DFT results

When a tungsten atom occupying an antimony lattice site (WSb) in antimonselite (antimony triselenide) (4c Wyckoff site, 5 Se neighbors, mean distance 2.84 Å) is calculated with HSE06 (remark: this charge state isn't settled), the shortest W–Se bond length, q = -1 is 2.57 Å, the displacement of W from the lattice site in charge state -1 is 0.37 Å, the shortest W–Se bond length, q = -2 is 2.56 Å and the displacement of W from the lattice site in charge state -2 is 0.25 Å.